First-principles data

1. trigonal RbNaTeF6 (space group No. 149): r2SCAN V_zz(Rb) -1.46 ×10²¹ V/m², EFG asymmetry (Rb) 0.00, Rb quadrupolar coupling magnitude 4.70 MHz, highest-frequency Rb NQR line 2.35 MHz, V_zz(Na) 0.48 ×10²¹ V/m², EFG asymmetry (Na) 0.00
2. orthorhombic Rh3Ga (space group No. 59): r2SCAN V_zz(Ga) -1.02 ×10²¹ V/m², EFG asymmetry (Ga) 0.63, Ga quadrupolar coupling magnitude 4.22 MHz, highest-frequency Ga NQR line 2.24 MHz